Computed values

La2TiS5 [Pnma] was studied in r²SCAN, where its elastic constant C11 equals 132 GPa, its elastic constant C12 equals 66.5 GPa, its elastic constant C13 equals 55.6 GPa, its elastic constant C22 equals 158 GPa, its elastic constant C23 equals 67.8 GPa and its elastic constant C33 equals 125 GPa.
La6AsP3Se2 [C2/m] was studied in r²SCAN+rVV10, where its elastic constant C44 equals 75.4 GPa, its elastic constant C55 equals 38.1 GPa, its elastic constant C66 equals 33.2 GPa, its elastic constant C15 equals 19.5 GPa, its elastic constant C25 equals -10.6 GPa and its elastic constant C35 equals -8.4 GPa.
AsTeS3 [P21/c] was studied in r²SCAN+rVV10, where its elastic constant C11 equals 79.4 GPa, its elastic constant C12 equals 12.0 GPa, its elastic constant C13 equals 8.2 GPa, its elastic constant C22 equals 24.8 GPa, its elastic constant C23 equals 4.1 GPa and its elastic constant C33 equals 34.3 GPa.
SrIr2In5 [Immm] was studied in r²SCAN, where its elastic constant C44 equals 29.9 GPa, its elastic constant C55 equals 30.0 GPa and its elastic constant C66 equals 42.3 GPa.
Within r²SCAN, monoclinic Rb2ZnO2 [No. 14] is found to have an elastic constant C11 of 46.4 GPa, an elastic constant C12 of 21.0 GPa, an elastic constant C13 of 27.2 GPa, an elastic constant C22 of 51.1 GPa, an elastic constant C23 of 26.8 GPa and an elastic constant C33 of 44.1 GPa.
orthorhombic ZrCo5B2 [No. 71] was studied in r²SCAN, where its elastic constant C44 equals 103 GPa, its elastic constant C55 equals 175 GPa and its elastic constant C66 equals 153 GPa.
Within r²SCAN+rVV10, triclinic CuSe6F2 [No. 2] is found to have an elastic constant C24 of -4.6 GPa, an elastic constant C25 of 3.0 GPa, an elastic constant C26 of 4.3 GPa, an elastic constant C34 of -16.4 GPa, an elastic constant C35 of -7.9 GPa and an elastic constant C36 of 0.1 GPa.
monoclinic Al4TiO8 [No. 12] was studied in r²SCAN, where its elastic constant C46 equals -10.5 GPa.
orthorhombic Mg2Au2Zn [No. 71] was studied in r²SCAN, where its elastic constant C44 equals 19.4 GPa, its elastic constant C55 equals 10.6 GPa and its elastic constant C66 equals 44.3 GPa.
trigonal BaPdPt2Si2 [No. 164] was studied in r²SCAN, where its elastic constant C11 equals 192 GPa, its elastic constant C12 equals 110 GPa, its elastic constant C13 equals 67.4 GPa, its elastic constant C33 equals 140 GPa, its elastic constant C44 equals 38.2 GPa and its elastic constant C14 equals 14.0 GPa.
cubic Sr4Sb3 [No. 220] was studied in r²SCAN+rVV10, where its elastic constant C11 equals 73.4 GPa, its elastic constant C12 equals 17.8 GPa and its elastic constant C44 equals 14.5 GPa.
trigonal Ba3Au2Zn2As4 [No. 164] was studied in r²SCAN+rVV10, where its elastic constant C11 equals 118 GPa, its elastic constant C12 equals 43.6 GPa, its elastic constant C13 equals 32.3 GPa, its elastic constant C33 equals 95.5 GPa, its elastic constant C44 equals 30.8 GPa and its elastic constant C14 equals -4.0 GPa.
Within r²SCAN+rVV10, monoclinic Dy4Te3S4 [No. 12] is found to have an elastic constant C11 of 106 GPa, an elastic constant C12 of 39.3 GPa, an elastic constant C13 of 38.9 GPa, an elastic constant C22 of 92.7 GPa, an elastic constant C23 of 37.5 GPa and an elastic constant C33 of 98.8 GPa.
Within r²SCAN, cubic PuB12 (plutonium dodecaboride) [No. 225] is found to have an elastic constant C11 of 472 GPa, an elastic constant C12 of 100 GPa and an elastic constant C44 of 257 GPa.
orthorhombic NbSbO4 [No. 52] was studied in r²SCAN, where its elastic constant C11 equals 193 GPa, its elastic constant C12 equals 34.2 GPa, its elastic constant C13 equals 49.7 GPa, its elastic constant C22 equals 194 GPa, its elastic constant C23 equals 46.9 GPa and its elastic constant C33 equals 131 GPa.
orthorhombic Ba2RhPtIn4 [No. 38] was studied in r²SCAN, where its elastic constant C11 equals 88.8 GPa, its elastic constant C12 equals 59.7 GPa, its elastic constant C13 equals 29.6 GPa, its elastic constant C22 equals 102 GPa, its elastic constant C23 equals 34.1 GPa and its elastic constant C33 equals 46.8 GPa.
monoclinic V2O3(OH)2 [No. 12] was studied in r²SCAN+U+rVV10, where its elastic constant C11 equals 194 GPa, its elastic constant C12 equals 105 GPa, its elastic constant C13 equals 57.4 GPa, its elastic constant C22 equals 261 GPa, its elastic constant C23 equals 23.1 GPa and its elastic constant C33 equals 147 GPa.
Y2ScAg6 [C2/m] was studied in r²SCAN (remark: elastically unstable), where its elastic constant C46 equals -9.4 GPa.
Within r²SCAN, rhombohedral Y2O3 (yttria) [No. 167] is found to have an elastic constant C11 of 271 GPa, an elastic constant C12 of 135 GPa, an elastic constant C13 of 94.7 GPa, an elastic constant C33 of 182 GPa, an elastic constant C44 of 68.0 GPa and an elastic constant C14 of 8.6 GPa.
tetragonal Ta9O21(AsO4) [No. 82] was studied in r²SCAN, where its elastic constant C16 equals -69.6 GPa.
Within r²SCAN, tetragonal LaY2Mg5 [No. 139] is found to have an elastic constant C11 of 82.4 GPa, an elastic constant C12 of 4.4 GPa, an elastic constant C13 of 32.0 GPa, an elastic constant C33 of 59.9 GPa, an elastic constant C44 of 39.3 GPa and an elastic constant C66 of 14.7 GPa.
Within r²SCAN, cubic TiW3 [No. 225] is found to have an elastic constant C11 of 398 GPa, an elastic constant C12 of 195 GPa and an elastic constant C44 of 82.1 GPa.
Within r²SCAN, rhombohedral Sc4Co2Pd [No. 166] is found to have an elastic constant C11 of 137 GPa, an elastic constant C12 of 54.6 GPa, an elastic constant C13 of 61.4 GPa, an elastic constant C33 of 120 GPa, an elastic constant C44 of 55.8 GPa and an elastic constant C14 of 19.8 GPa.
Within r²SCAN, triclinic LiMgInMo3O12 [No. 2] is found to have an elastic constant C44 of 37.5 GPa, an elastic constant C55 of 21.4 GPa, an elastic constant C66 of 25.7 GPa, an elastic constant C14 of 4.2 GPa, an elastic constant C15 of 3.3 GPa and an elastic constant C16 of 3.0 GPa.